DFT results

Zr2Mn3Ga (R-3m) / r2SCAN + SOC / anisotropy constant K 0.45 MJ/m³ / magnetic anisotropy energy (MAE) 0.095 meV per magnetic atom
trigonal Na2PtF6 (No. 150), p-type conduction / HSE06 + SOC (remark: The holes are so heavy that they may hop rather than move in bands, which the calculation assumes) / maximum PF/τ at 300 K 0.16 ×10¹⁰ W/(m K² s) / maximum PF/τ at 600 K 0.084 ×10¹⁰ W/(m K² s) / maximum PF/τ at 900 K 0.059 ×10¹⁰ W/(m K² s)
orthorhombic TiIrGa2 (No. 63) / r2SCAN meta-GGA / EFG V_zz (Ir) 14.5 ×10²¹ V/m² / quadrupole asymmetry parameter for iridium 0.37
Ir2HfIn (I4/mmm) / r2SCAN meta-GGA / EFG V_zz (Ir) 7.83 ×10²¹ V/m² / quadrupole asymmetry parameter for iridium 0.00 / magnitude of the Ir quadrupole coupling constant 154 MHz / max. NQR freq. (Ir) 77.2 MHz / EFG V_zz (Hf) -5.03 ×10²¹ V/m²
tetragonal ScTiCr4 (No. 119) / r2SCAN meta-GGA / second-order elastic constant C12 32.6 GPa / second-order elastic constant C13 11.6 GPa
monoclinic Zn3Se2S (No. 9), Gd substitutional on Zn (Gd_Zn), Wyckoff position 4a at (0, 0.08, 0), chemical potentials most favourable to the defect / r2SCAN with HSE06 band edges / formation energy at the VBM for charge state +1 -0.06 eV / formation energy at the VBM for charge state 0 2.59 eV
monoclinic Li2B6O9F2 (No. 9), electron transport / r2SCAN + SOC / thermoelectric power at 900 K and a carrier density of 1e+21 cm⁻³ -45 uV/K
Ti5FeSb3 (P63/mcm) / r2SCAN + SOC / anisotropy constant K 0.18 MJ/m³ / magnetic anisotropy energy (MAE) 0.18 meV per magnetic atom
hexagonal Cr5Si3B (No. 193) / r2SCAN meta-GGA / paramagnetic Curie temperature θ_p 130 K
tetragonal Nb2Co2Au (No. 127), 197Au nuclear gamma resonance (NGR) spectrum / r2SCAN meta-GGA / Mössbauer quadrupole splitting of gold 2.28 mm/s / EFG V_zz (Au) 21.5 ×10²¹ V/m² / quadrupole asymmetry parameter for gold 0.00
tetragonal MgIr4B4 (No. 86) / r2SCAN meta-GGA / EFG V_zz (Ir) 17.7 ×10²¹ V/m² / quadrupole asymmetry parameter for iridium 0.33
hexagonal SmPdIn (No. 189) / r2SCAN meta-GGA / b* value 4 / C* (CIELAB color) 6
orthorhombic MgTa2N4 (No. 63) / HSE06 + SOC / Seebeck coefficient S of the undoped material at 600 K 47 uV/K
orthorhombic La3Rh4Ga2Si2 (No. 71) / r2SCAN meta-GGA / A_U 0.26
orthorhombic Ag3Au2Zn2 (No. 71), 197Au nuclear gamma resonance (NGR) spectrum / r2SCAN meta-GGA / Mössbauer quadrupole splitting of gold -0.92 mm/s / EFG V_zz (Au) -7.79 ×10²¹ V/m² / quadrupole asymmetry parameter for gold 0.86
rhombohedral Cs3Er3US8 (No. 166) / r2SCAN+rVV10 / size of the spin moment μ_S per uranium atom with spin-orbit interaction, neglecting 4f moments 1.77 Bohr magnetons